Simulation summary

formula; space group; functional; result
Ca3MgN; Pm-3m; HSE06 hybrid DFT; electronic density of states near the Fermi level (within about 0.2 eV) 0.462 states/eV per atom
VRuIrGa; F-43m; r2SCAN+rVV10; "electronic density of states near the Fermi level (within about 0.2 eV) 0.680 states/eV per atom; Fermi velocity averaged over the Fermi surface 1.775 10⁵ m/s; spin polarization near the Fermi level 97.01 %; highest spin magnetic moment among all atomic sites 1.071 Bohr magnetons"